DFT results

Compound & Space group & Case & Method & Result \\
\hline
Hg$_{2}$Pb$_{3}$Se$_{5}$ & R3m & - & HLE17 & electron band mass 0.22 m_0 \\
Al$_{2}$Pd & Fm$\bar{3}$m & under biaxial strain of +2.4% in the (001) plane & PET-MAD-S 1.6 (machine-learned potential) & lowest optical-branch frequency at the BZ center (negative for an imaginary mode) 221.4 cm⁻¹ \\
Be$_{4}$CN$_{8}$Si$_{3}$ & C2 & - & DFT-PBEsol & shear sound speed (polycrystalline) 7.024 km/s; Debye temperature from elastic constants 1155 K \\
N$_{2}$TaV & Pmm2 & - & DFT-r2SCAN & V/N 9.7 Å3/atom \\
Cs$_{3}$RbS$_{2}$ & P$\bar{4}$m2 & - & PET-MAD-S 1.6 (machine-learned potential) & second-order elastic constant C$_{44}$ 4.39 GPa; ν$_{H}$ 0.324; polycrystalline longitudinal sound velocity 2.623 km/s; shear sound speed (polycrystalline) 1.340 km/s; Debye temperature from elastic constants 126.7 K \\
Cd$_{2}$HgMg$_{2}$S$_{5}$ & Imm2 & - & DFT-r2SCAN & hole conductivity effective mass (directional harmonic mean) 0.504 m_0 \\
BrCs$_{4}$H$_{3}$ & Pmmm & - & DFT-HSE06 & calculated bandgap energy 3.51 eV \\
Ag$_{2}$RuW & Amm2 & - & DFT-PBEsol & V/N 15.5 Å3/atom \\
HfTa2VC2 & Pm & on the lattice of TiTa2VC2 & DFT-HSE06 & calculated bandgap energy 0.00 eV \\
Ba$_{2}$CaO$_{3}$S$_{3}$Zn$_{3}$ & R3 & - & optB88-vdW & calculated smallest direct gap 2.400 eV \\
O$_{6}$Pd$_{2}$RaSr & P3m1 & - & DFT-r2SCAN & formation enthalpy -1.58 eV/atom \\
HfMgZnZr & P4mm & - & PET-OMat-S (machine-learned potential) & lowest optical-branch frequency at the BZ center (negative for an imaginary mode) 108.4 cm⁻¹ \\